Crystal  Symmetry  Theory  CIE L*  CIE 1976 a* coordinate  CIELAB yellow-blue coordinate b*  C* value in CIELAB color space
Ba<sub>2</sub>InGa<sub>4</sub>Ge<sub>3</sub>  P-4m2, #115  r2SCAN  81  -1  -2  3
LaPtGe  Imm2  r2SCAN  73  -1  -3  3
GdHg<sub>3</sub>  P6<sub>3</sub>/mmc, #194  r2SCAN  82  1  4  4
CrFeB3  Cmcm  r2SCAN  78  -2  4  4
LaPdCu  P-6m2, #187  r2SCAN  75  -5  -3  6
BaMg<sub>2</sub>Au  Cmcm, #63  r2SCAN  79  1  -10  10
Ba<sub>2</sub>Pt<sub>4</sub>InAs<sub>3</sub>  P-4m2, #115  r2SCAN  76  -2  14  14
Hf<sub>2</sub>ZrNiIr<sub>2</sub>Al<sub>3</sub>  Amm2, #38  r2SCAN  78  -3  -1  4